| crystal | space group | system | theory | remark | work function [eV] |
|---|---|---|---|---|---|
| TiRuRhAl | F$\bar{4}$3m | (110) slab, 4.3 Å film | r²SCAN | - | 4.65 |
| IrCo4Al5 | P4/mmm | (110) surface, 4.1 Å film | r²SCAN | - | 4.87 |
| SrCa2Zn2 | Cmmm | (100) surface, 8.8 Å film | r²SCAN+SOC | - | 2.75 |
| ZrMo3C2N2 | C2/m | (010) surface, 4.4 Å film | HSE06 | - | 4.29 |
| Cr$_{3}$N | P6$_{3}$22 | (11$\bar{2}$0) slab, 9.2 Å film | HSE06 | - | 3.57 |
| Ag8Cu | P-31m | (0001) surface, 20.8 Å film | BEEF-vdW | - | 4.57 |
| rhombohedral NdOF | R$\bar{3}$m | (0001) slab, 19.5 Å film | r²SCAN | doubtful: the run may have ended in a false, metastable or unconverged electronic or spin state | 4.42 |
| Co$_{5}$Pt$_{4}$ | - | slab model of the (110) surface, about 11 Å thick ({100} on the underlying cubic axes), with Fe for the outermost Co | HSE06 | - | 4.67 |